First-principles data

| Crystal | Space group | System | Method | Result |
|---|---|---|---|---|
| Ga₃AsSb₂ | P-3m1, #164 | - | PET-MAD-S 1.6 (machine-learned potential) | atomic volume 22.0 Å³/atom |
| As₂OSeS | P1, #1 | - | HSE06+D3(BJ) | atomic volume 20.3 Å³/atom |
| HfTiSe₂Te₂ | P2/m, #10 | -1% uniaxial strain along [010] | PBEsol+DMFT | largest long-lived d-shell local moment in the paramagnetic state 0.113 Bohr magnetons; maximum equal-time d-shell moment 1.508 Bohr magnetons; quasiparticle mass renormalization 1.110 |
| K₂SrSnTe₄ | I-42m, #121 | - | SevenNet-0+D3(BJ) (machine-learned potential) | atomic volume 33.9 Å³/atom |
| La₂Ir₂Cu | Immm, #71 | - | PET-OMat-S (machine-learned potential) | atomic volume 21.7 Å³/atom |
| AuAlS₂ | P3m1, #156 | - | LMBJ | m_e* 0.23 m_e |
| BaTiN₂ | P4/nmm, #129 | on the lattice of BaHfN2 | HSE06 | calculated band gap 1.79 eV |
| YCuGa₅ | P4/mmm, #123 | - | HSEsol | bulk modulus B 84 GPa |